DFT results

triclinic In7P6Sb in P1, tellurium at the phosphorus position (Te_{P}) (site 4 of 6), 1 out of 12; PBEsol; computed E_LUMO − E_HOMO 0.000 eV
BaGaSbF in P4/nmm, (100) surface, 7.2 Å film; r2SCAN (remark: doubtful); near-Fermi-level density of states (DOS, window half-width ≈ 0.2 eV) 0.223 states/eV per atom
monoclinic PbMgAsO4F in C2/c; HSE06; electron effective mass m* 0.93 m₀
tetragonal NaBGeO4 in I-4, (100) facet, film 9.6 angstroms in thickness; LAK; electron affinity (EA) 3.92 eV
monoclinic In5Ga3Te2Se6 in Cm, isolated sheet, 1L; HSE12s+SOC; computed band gap 2.27 eV
cubic strontium calcium oxide Sr3CaO4 in Pm-3m, sulfur at the oxygen position (S_{O}) (next to 6 Sr), 1 out of 16; HSE06; computed max. energy gap near EF 4.540 eV; computed E_LUMO − E_HOMO 4.540 eV
La2Cu3Si in P63/mmc, (10-10) surface, 4.8 Å film; PET-MAD-S 1.6 (machine-learned potential); surface energy per unit area 1.03 J m-2
rhombohedral strontium palladium fluoride SrPdF6 in R-3; PBE0; computed max. energy gap near EF 5.321 eV; computed E_LUMO − E_HOMO 5.321 eV
trigonal titanium tin platinum selenide TiSn2PtSe8 in P3m1; r2SCAN; computed E_LUMO − E_HOMO 0.044 eV
trigonal InAlPSb in P3m1, (11-20) facet, film 6.3 angstroms in thickness; PBEsol+D3(BJ) (remark: doubtful: it includes the strain energy of another functional's geometry); surface energy per unit area 0.77 J m-2
rhombohedral gallium aluminum sulfide GaAlS3 in R32, neutral aluminum vacancy (V_{Al}), 70-atom supercell, referenced to the pure elements; PBEsol (remark: doubtful); formation energy 6.08 eV
rhombohedral Pt-Au-Ag compound PtAu8Ag6 in R-3; r2SCAN; heat of formation -0.01 eV/atom
tetragonal titanium ruthenium silicide TiRu5Si4 in P4/mmm; GAM; near-Fermi-level density of states (DOS, window half-width ≈ 0.2 eV) 0.211 states/eV per atom
cubic Mg-Y-Pd-Au compound MgYPdAu in F-43m; r²SCAN+SOC; near-Fermi-level density of states (DOS, window half-width ≈ 0.2 eV) 0.507 states/eV per atom; mean magnitude of the group velocity on the Fermi surface 6.960 10⁵ m/s
trigonal Cd2OS in P3m1, neutral cadmium vacancy (V_{Cd}) (next to 1 O), 36-atom supercell; AM05 (remark: doubtful); total spin moment per cell 0.448 μB; maximum local spin moment 0.104 μB
orthorhombic Mg-Au-Al compound MgAu5Al2 in Cmmm; LAK; near-Fermi-level density of states (DOS, window half-width ≈ 0.4 eV) 0.224 states/eV per atom